Calculated properties

Compound & Space group & Case & Theory & Result \\
\hline
Ca5(PO4)3F & P63/m & electrons & HSE06 + spin-orbit coupling & thermopower at 600 K for a doping level of 1e+18 cm⁻³ -496 μV K⁻¹; thermopower at 600 K for a doping level of 1e+19 cm⁻³ -301 μV K⁻¹; thermopower at 600 K for a doping level of 1e+20 cm⁻³ -126 μV K⁻¹ \\
triclinic Sr$_3$Te$_4$O$_{11}$ & P$\bar{1}$, #2 & - & DFT (r2SCAN) & largest linear electro-optic coefficient 0.00 pm/V; maximum electro-optic figure of merit n³r 0.00 pm/V; maximum electro-optic figure of merit n³r/ε (ε along the field) 0.00 pm/V \\